[Bi(C2O4)2(H2O)3]⁻(aq), distorted pentagonal bipyramidal, singlet, ligand bound by 4 carboxyl O; ligand, in any protonation state: oxalate
functional: ωB97M-V/SMD//B3LYP-D4 with no outer waters
intrinsic atomic orbital (IAO) charge of the Bi atom: 1.79 e
mean intrinsic atomic orbital charge per oxalate ligand: -1.53 e
mean net charge per inner-sphere water molecule in the intrinsic atomic orbital basis: 0.09 e
IAO partial charge of the most positively charged hydrogen atom: 0.424 e